{"compound": "interstitial O near the interface of orthorhombic Hf0.5Zr0.5O2(100) on amorphous Al2O3", "system": "4.4 Å into the amorphous Al2O3 from interface 1, bonded to 3 Al at charge 0, bonded to 3 Al at charge -2, Fermi level at the VBM of orthorhombic Hf0.5Zr0.5O2, against O2 molecules", "method": "HISS", "remark": "one site in one model; not converged with the cell's size; its depth differs with its charge; not checked against measurements", "formation energy of the defect with charge q = -2 [eV]": 6.94}
{"compound": "CH2OH on Ir(111) with 7.8 preadsorbed Cl atoms per nm²", "system": "A = 1.03 nm²", "method": "r2SCAN+rVV10//rev-vdW-DF2", "remark": "the same calculation in rev-vdW-DF2 missed its lab check on clean surfaces; the layer rearranges into a higher form than its reference, and a lower one may exist; the search may have missed a lower arrangement of the layer", "formation energy referenced to gas-phase CH4, H2O and H2 [eV]": 1.25, "adsorption energy penalty vs. the clean surface (positive = weaker binding) [eV]": 0.57}
{"compound": "a C vacancy near the interface of nitrided SiO2 on the polar faces of 4H-SiC", "system": "3.2 Å into the 4H-SiC from interface 2, the C face, (000-1), of 4H-SiC against nitrided SiO2, at a site bonded to 4 Si, Fermi level at the VBM of 4H-SiC, against graphite", "method": "DFT-r2SCAN", "remark": "one site in one model; includes a wider rearrangement of the stack; the carrier is trapped on other atoms nearby; involves a charge that breaks a bond of the interface's own; not checked against measurements", "formation energy of the defect with charge q = +1 [eV]": 2.24, "formation energy of the defect with charge q = 0 [eV]": 3.14}
{"compound": "CH2OH adsorbed on Rh(111) precovered with 1.9 (MeCp) per nm²", "system": "1.57 nm² cell", "method": "rev-vdW-DF2", "remark": "this method missed its lab check on clean surfaces", "formation energy referenced to gas-phase CH4, H2O and H2 [eV]": 1.04}
{"compound": "SiClN(CH3)2(ads) on the mixed Sc–Si termination of ScSi(010) (unit cell edges c < a < b)", "method": "RPBE//rev-vdW-DF2", "remark": "the same calculation in rev-vdW-DF2 missed its lab check; some starts fell apart, so it may be short-lived", "formation energy w.r.t. CH4(g), NH3(g), SiH4(g), HCl(g) and H2(g) [eV]": 1.07}
{"compound": "near-interfacial O_i defect in an a-HfO2/a-InGa3Zn2O8 stack", "system": "0.2 Å into the amorphous InGa3Zn2O8 from interface 1, bonded to 1 Hf + 1 O + 1 Zn at charge 0, bonded to 1 Hf + 1 In + 1 Zn at charge -2, Fermi level at the VBM of amorphous InGa3Zn2O8, against O2 molecules", "method": "DFT-r2SCAN", "remark": "one site in one model; includes a wider rearrangement of the stack; the defect moves or rebonds away from this site; not converged with the cell's size; its depth differs with its charge; not checked against measurements", "formation energy of the defect with charge q = -2 [eV]": 2.87}
{"compound": "interstitial molecular O2 in amorphous In-Ga-Zn-O with In:Ga:Zn of 2:1:1", "system": "mean for sites next to voids, Fermi energy at the conduction band edge, with respect to gaseous O2", "method": "HISS", "remark": "a learned potential made the glass; not checked against measurements, and a related check on crystals missed; without dispersion", "formation energy at charge -1 [eV]": -0.02}
{"compound": "CH3NC(CH2)NCH2 adsorbed on Al/Cu-terminated η2-CuAl(001) (axes b < c < a)", "method": "optB88-vdW//rev-vdW-DF2", "remark": "the same calculation in rev-vdW-DF2 missed its lab check", "formation energy referenced to gas-phase CH4, NH3 and H2 [eV]": 3.23}